Computed values

harmonic transition-state theory on rev-vdW-DF2 gives Al(N(CH3)2)3 + IrF6 → Al(N(CH3)2)3F + IrF5 (all species adsorbed, IrAl(110), Al/Ir termination) (remark: this method missed its lab check on barriers; the surface itself rearranges; only an estimate, as no saddle converged) a log10 of the forward rate constant in s⁻¹ (200 °C, per site at unit coverages) of 13.0, a log10 of the forward rate constant in s⁻¹ (300 °C, per site at unit coverages) of 13.1 and a log10 of the forward rate constant in s⁻¹ (400 °C, per site at unit coverages) of 13.1.
LC-ωPBE predicts that an N dangling bond (backed by two Si) near the interface of Si3N4 on the polar faces of Al0.25Ga0.75N (1.8 Å into the amorphous Si3N4 from interface 2, the N face, (000-1), of Al0.25Ga0.75N against Si3N4, total charge 0, reaction: among the atoms of N• + H2, a step that breaks N-H and N-H and forms N-Si, N-H and Si-H) (remark: one path at one site in one model; a more direct path may be much lower; the dangling bond's spin starts on another atom; more than one step, with one saddle converged; not checked against measurements) has an energy of the transition state relative to the neutral dangling bond alone and H2 in the gas of 0.03 eV.
PBE0-D3(BJ)/SMD//B3LYP-D4 predicts that HF-mediated Si–N bond breaking with H3O⁺ participation in the Si(NH2)2F-NH2 cluster model of SiN_x in aqueous media (associative alternative to the most favorable pathway found, 1 M etchant as a preformed complex, 3 added explicit waters) (remark: this method missed its lab check; ωB97M-V's Si-N barriers are far below those from measured etch rates) has a Gibbs energy barrier at 25 °C (largest rise from the reactants or any minimum reached first) of 57.0 kJ/mol.
B3LYP-D4/C-PCM with no outer waters gives VOCl(OH)3²⁻ (aq) (distorted trigonal bipyramidal, doublet) a O-H bond length of the most positive H of 0.969 Å, a zero-point energy of 113.2 kJ/mol and a coordination number of V of 5.
harmonic transition-state theory on r²SCAN+rVV10//rev-vdW-DF2 gives the reaction Al(acac)(CH3)* → Al(acac)* + CH3* on Al-terminated θ-CuAl2(001) (acac: acetylacetonate) (remark: the same calculation in rev-vdW-DF2 missed its lab check on barriers) a log10 of the forward rate constant in s⁻¹ (200 °C) of -1.6, a log10 of the forward rate constant in s⁻¹ (300 °C) of 1.1 and a log10 of the forward rate constant in s⁻¹ (400 °C) of 3.0.
rev-vdW-DF2 gives CH2CH* → CH2* + CH* on Ru(10-11) (remark: this method missed its lab check) an activation barrier from the adsorbed reactant of 0.75 eV.
optB88-vdW//rev-vdW-DF2 gives the reaction CHNH2* → NH2* + CH* on Si-terminated NiSi2(111) (remark: not checked against measurements) a reaction energy (each species adsorbed separately) of -0.46 eV.
LAK on r²SCAN geometries gives an O atom (bonded to 1 In and 2 Zn; to 1 In and 3 Zn without the defect; 1.45 Å from the defect) at interstitial H (charge +1; as a hydroxyl; nearest metals Zn at 2.3 Å, Zn at 2.4 Å, In at 2.6 Å, In at 2.6 Å and In at 2.8 Å) in amorphous In-Ga-Zn oxide (In:Ga:Zn = 3:1:2) (remark: such values missed their lab check; a learned potential made the glass) a quadrupole coupling C_Q of ¹⁷O of 2.78 MHz.